With r²SCAN+rVV10, we obtain for BaIrSiO6 (P312) a DOS near E_F (about ±0.2 eV) of 0.203 states/eV per atom, a spin polarisation in the vicinity of the Fermi level of 63.38 % and a highest spin magnetic moment among all atomic sites of 1.256 Bohr magnetons.
Calculations on NbCo2Cu (Fm-3m) with PBEsol yield a DOS near E_F (about ±0.2 eV) of 0.379 states/eV per atom, a Fermi velocity averaged over the Fermi surface of 3.481 10⁵ m/s, a Hill-averaged shear modulus G_H of 57.56 GPa, an aggregate Young's modulus Y (VRH) of 159.5 GPa, a stiffness matrix element C11 of 250.8 GPa and a stiffness matrix element C12 of 223.6 GPa.
In experiments on unstrained NaSbSe2 (β, NaCl type, high-temperature modification, Fm-3m), the density is 4.68 g/cm³ (directly measured, not X-ray density). With HSE06, we obtain for NaSbSe2 (R-3m) (+1.5% biaxial strain in the (11-20) plane) a unit cell dimension c of 21.48 Å, a density ρ of 4.763 g/cm3, an average nearest-neighbor distance ⟨d_NN⟩ of 2.928 Å, a d_min(Na–first shell) of 3.060 Å, a longest Na bond length in the first coordination shell of 3.108 Å and an out-of-plane strain normal to (11-20) of -0.783 %.
Calculations on Ba2FeAgO6 (Fm-3m) with HSE06 (remark: not the ground state) yield a highest spin magnetic moment among all atomic sites of 3.074 Bohr magnetons.